cubic TaC (tantalum monocarbide) (Fm-3m, #225), Si randomly substituted for Ta, 6% of Ta sites, equivalent to 2.9 per 100 total lattice sites, no thermal vibrations, isotropic average
functional: PBEsol + Kubo-Greenwood
remark: not checked against measurements
ρ_0: 28.9 uOhm cm
residual electrical resistivity normalized by defect concentration: 10 μΩ cm per % of sites

hydroxylated monoclinic HfO2(-111), with 2.3 terminal OH and 2.3 bridging OH per nm², band of the O-H stretch of OH bonded to two Hf (one mode per cell) at the reacting site before the step O-HfCl3* + H2O → O-HfCl2(OH)* + HCl (earlier: HfCl4 binds at O-H and loses Cl as HCl), 1.3 nm² cell
functional: rev-vdW-DF2
average length of the bonds undergoing the stretching vibration: 0.973 Å